DFT results

Within HSE03, a (010) surface slab of O₄TiV (film thickness ca. 8 Å, Miller indices {100} in the underlying tetragonal lattice, Se substitution at the outermost O positions) is found to have a net spin moment of 0.2 Bohr magnetons per atom.
Within PBEsol+SOC, the (100) surface of tetragonal Mn₄P₂U (space group P4₂/mnm) (3.5 Å thick) (remark: doubtful) is found to have a net spin moment of 0.7 Bohr magnetons per atom.
Within GGA-PBEsol, MgMnIn4Se5S3 (space group P1) is found to have a net spin moment of 0.3 Bohr magnetons per atom.
Within GGA-PBEsol, the (112̄0) surface of rhombohedral CoIr₂Ru₂ (space group R3m) (5.3 Å thick) is found to have a net spin moment of 0.3 Bohr magnetons per atom.